HfO2 on Ge(001), Ge dangling bond (backed by three Ge) with added Cl (charge 0; 0.2 Å into the amorphous HfO2 from the interface; nearest its centre are Cl at 1.1 Å, Ge at 1.1 Å and Ge at 3.0 Å) in a stack by PBEsol on HSE06 geometries (remark: atoms' shifts narrowly missed their lab check; one small model of the interface; includes a wider rearrangement of the stack) => defect-induced Ge 2p core-level binding-energy shift without final-state effects, for an individual atom 1.1 Å from the defect centre 0.46 eV, defect-induced Ge 2p XPS binding energy shift in the initial-state approximation, averaged over 2 atoms located 3.0 Å from the center of the defect 0.07 eV, defect-induced Ge 2p core-level binding-energy shift without final-state effects, for an individual atom 3.1 Å from the defect centre 0.13 eV, defect-induced initial-state O 1s binding-energy shift for one atom 3.7 Å from the defect center (3rd highest value among 3 site types at that distance) -0.07 eV, initial-state O 1s core-electron binding energy shift (ΔCEBE) induced by the defect on one atom lying 3.7 Å from its centre, the 2nd of 3 classes at that radius from highest to lowest value 0.06 eV, initial-state O 1s core-level shift (CLS) in binding energy due to the defect for a single atom at 3.7 Å from its centre (highest in value of 3 inequivalent sites there) 0.16 eV
nitrided GeO2 on Ge(001), Ge dangling bond (backed by three Ge) with added F (charge 0; 0.7 Å into the Ge from the interface; nearest its centre are F at 0.9 Å, Ge at 0.9 Å and Ge at 2.6 Å) in a stack by PBEsol on HSE06 geometries (remark: atoms' shifts narrowly missed their lab check; one small model of the interface) => defect-induced Ge 2p core-level binding-energy shift without final-state effects, for an individual atom 4.1 Å from the defect centre 0.01 eV, defect-induced Ge 2p core-level binding-energy shift without final-state effects, for an individual atom 4.2 Å from the defect centre 0.00 eV, defect-induced Ge 2p XPS binding energy shift in the initial-state approximation, averaged over 2 atoms located 4.5 Å from the center of the defect -0.01 eV, defect-induced Ge 2p core-level binding-energy shift without final-state effects, for an individual atom 4.6 Å from the defect centre 0.02 eV, defect-induced Ge 2p core-level binding-energy shift without final-state effects, for an individual atom 4.7 Å from the defect centre 0.03 eV